Simulation summary

compound	symmetry	theory	result
Cs6K3AlSb4	P63/mmc	r2SCAN+rVV10	per-axis rms displacement of Cs atoms from equilibrium at 298 K 0.175 Å; per-axis rms displacement of K atoms from equilibrium at 298 K 0.170 Å; per-axis rms displacement of Al atoms from equilibrium at 298 K 0.130 Å; per-axis rms displacement of Sb atoms from equilibrium at 298 K 0.144 Å
BaV₆O₁₁	Cmcm	r2SCAN+U	per-axis rms displacement of Ba atoms from equilibrium at 298 K 0.072 Å; per-axis rms displacement of V atoms from equilibrium at 298 K 0.066 Å; per-axis rms displacement of O atoms from equilibrium at 298 K 0.075 Å